compound; symmetry; case; method; remark; result
wurtzite GaN; P63mc; As on N's site next to Li on Ga's site, charge -2, atom: As with 1 Li at 2.26 Å and 3 Ga at 2.26 Å, part of the defect; HSE06 ΔSCF on r2SCAN geometries; such values missed their lab check; core-level As 3d binding-energy shift (relative to As on Ga's site at charge +2) -6.57 eV
fluorinated α-Al2O3 (0001) surface with an F coverage of 10.2 nm⁻²; -; reaction Al* + 3 F* + 3 H2O(g) → Al vacancy + Al(OH)3(g) + 3 HF(g) at a top Al atom (originally bonded to 3 F and 3 O), reconstructed surface, 1.37 nm² cell; ωB97M-V//r2SCAN+rVV10; "r2SCAN+rVV10 missed its lab check on which materials etch; the surface has many rebuilt forms, and lower ones may exist"; overall reaction energy per atom removed 6.05 eV
clean C54-TiSi2(001) slab; -; N atom (bonded to 2 C and Ta) of intact adsorbed Ta(NtBu)(NEt2)3, 0.64 nm⁻² coverage; r2SCAN on r2SCAN+rVV10 geometries; "the thin slab distorts; the surface is metastable, as it has a lower form; partly dissociated, with a bond stretched by over 18%; at best metastable, as a reacted form is lower; a bond of the surface opens"; Bader charge of N (ground state) -1.20 e
gaseous Rh(CO)3; -; name: tricarbonylrhodium; binary-encounter-Bethe (BEB) theory on G0W0 levels//ωB97X-D3(BJ); not checked against measurements; "total electron-impact ionization cross section at 50 eV 14.0 Å²; total electron-impact ionization cross section at 70 eV 15.3 Å²; total electron-impact ionization cross section at 100 eV 15.4 Å²; total electron-impact ionization cross section at 200 eV 13.0 Å²; total electron-impact ionization cross section at 500 eV 8.03 Å²; total electron-impact ionization cross section at 1000 eV 4.98 Å²"
Si(OH)F2–CH3 + HF·H3O⁺ (aqueous Si–C cleavage, low-k OSG cluster model); -; extra explicit H2O: 3, etchant: 1 mol/L, preassociated, mechanism: associative; r2SCAN-D4/SMD//B3LYP-D4; this method missed its lab check; "Gibbs energy barrier at 25 °C (largest rise from the reactants or any minimum reached first) 135.8 kJ/mol; log10 of the Eyring rate per bond in s⁻¹ (25 °C, 1 mol/L of preassociated etchant) -11.0"
quartz-type germanium dioxide; -; substitutional Y on the Ge site complexed with substitutional Si on the Ge site, q = -1; r2SCAN; such values missed their lab check; "initial-state O 1s binding-energy shift from the perfect crystal (one atom 0.8 Å from the defect's centre) -2.49 eV; initial-state O 1s binding-energy shift from the perfect crystal (one atom 2.3 Å from the defect's centre) -0.85 eV; initial-state O 1s binding-energy shift from the perfect crystal (one atom 2.5 Å from the defect's centre) -2.13 eV; initial-state O 1s binding-energy shift from the perfect crystal (one atom 2.7 Å from the defect's centre) -0.92 eV; initial-state O 1s binding-energy shift from the perfect crystal (one atom 3.0 Å from the defect's centre) -0.84 eV; initial-state O 1s binding-energy shift from the perfect crystal (one atom 3.3 Å from the defect's centre) -2.10 eV"
α-quartz SiO2(10-10) with 7.6 vicinal silanols per nm²; -; ordered monolayer of the silanetriol C10H7F17O3Si (O-H* + R-Si(OH)3 → O-Si(OH)2R* + H2O, R = 1H,1H,2H,2H-perfluorodecyl); r2SCAN+rVV10 on rev-vdW-DF2 geometries; "not checked against measurements; the silanes aren't cross-linked; a small difference, which magnifies errors"; reaction energy per added molecule (on going from 2.55 to 3.82 per nm², negative if favourable) -1.5 eV
bare Cu(100); -; "band of the rock of CH3 bonded to Si (the lower in wavenumber of 2 such; 3 modes per cell) at the reacting site after the step SiMe3(NMe2) → SiMe3* + NMe2*, 1.0 nm² cell"; r2SCAN+rVV10; "such values missed their lab check in r2SCAN+rVV10; the product may have lower forms"; "harmonic wavenumber (intensity-weighted mean) 707 cm-1; harmonic wavenumber with D in place of H 519 cm-1"
monocation [VO(H2PO4)(H2O)4]⁺ in water solution; -; "distorted octahedral, doublet, ligand bound by 1 phosphoryl O, protonated at phosphoryl O ×2; ligand, in any protonation state: phosphate"; ωB97M-V/SMD//B3LYP-D4 with no outer waters; -; "intrinsic atomic orbital charge on V 1.43 e; intrinsic atomic orbital charge on the H2PO4 ligand -0.63 e; mean intrinsic atomic orbital charge per water ligand 0.17 e; intrinsic atomic orbital charge on the oxo ligand -0.47 e; intrinsic atomic orbital charge on the most positive H 0.450 e; spin population on V 1.13"
2×1 Si0.75Ge0.25(001) with an adlayer of hydrogen everywhere but the reacting site; -; band of the antisymmetric deformation of SiH3 bonded to Si (4 modes per cell) at the reacting site after the step Si2H6(g) → SiH3* + SiH3* (at the two atoms of one dimer (bare Si and bare Si)), cell area 2.4 nm²; r2SCAN+rVV10; the product may have lower forms; "harmonic wavenumber of the band's lowest mode 933 cm-1; harmonic wavenumber of the band's highest mode 939 cm-1"
reaction Ti(N(CH3)2)3(Cp)* → Ti(N(CH3)2)2(Cp)* + N(CH3)2* on N/Ti-terminated TiN(100); -; -; rev-vdW-DF2; -; zero-point correction to the forward barrier -0.01 eV
hydroxylated m-ZrO2(001) with 7.5 bridging OH per nm²; -; etch step *Zr + *OH + HF(g) + HF(g) → *Zr-F + HF(g) + H2O(g) (HF turning OH into H2O, with a second HF as the proton's relay), 1.07 nm² surface cell; r2SCAN+rVV10; not checked against measurements; "co-adsorption energy of both molecules before reaction (negative if bound) -1.45 eV; reaction energy (from the separated reactants to the separated products) 0.18 eV; reaction energy (from the separated reactants to the separated products, at the best site found) -0.49 eV; reaction energy (from the separated reactants to the adsorbed products, before desorption) -1.86 eV"
α-AlF3(01-12) at its sixfold site; -; ligand transfer F* + NbCl5 → Cl* + NbFCl4, which hands Cl to a top Al atom (originally bonded to 6 F), 1.92 nm² cell; r2SCAN+rVV10; not checked against measurements; "adsorption energy before reaction (negative if bound) -1.80 eV; reaction energy (from the separated reactants to the separated products) 0.11 eV; reaction energy (from the separated reactants to the adsorbed products, before desorption) -1.58 eV; desorption energy of the gaseous product 1.68 eV"
ruthenium; P63/mmc, #194; ordered Ca-for-Ru substitution (1 per 16 Ru sites), charge-neutral Ru15Ca cell with P-6m2 symmetry, under [0001] uniaxial tensile stress, remaining stresses zero; PBEsol; -; "true tensile stress (at 15% tensile strain) 30.6 GPa; true tensile stress (at 17.5% tensile strain) 30.6 GPa; true tensile stress (at 20% tensile strain) 30.0 GPa; true tensile stress (at 22.5% tensile strain) 29.0 GPa"
initially bare Si0.5Ge0.5(100)-p(2×2) with buckled dimers after adsorption of 6.5 O per nm²; -; reaction O(g) → O(surface), 1.23 nm² surface cell; r2SCAN+rVV10; "this method missed its lab check on metals; a rebuilt layer, which a real surface needn't reach; one random arrangement of the alloy"; mean reaction energy (from zero up to this coverage) -7.01 eV
HZO; Pc, #7; native O interstitial complexed with a native O interstitial, polar orthorhombic phase, Hf and Zr in alternate (001) planes, charge 0, at a 3-fold site of O, C1 symmetry, atom: one of the defect's two O, with 1 O, 2 Zr and 1 Hf as neighbours; r2SCAN; the structure may be metastable in r2SCAN; "single-atom (Einstein) wavenumber (stiffest axis, with all other atoms held) 698 cm-1; single-atom (Einstein) wavenumber (middle axis, with all other atoms held) 550 cm-1; single-atom (Einstein) wavenumber (softest axis, with all other atoms held) 271 cm-1"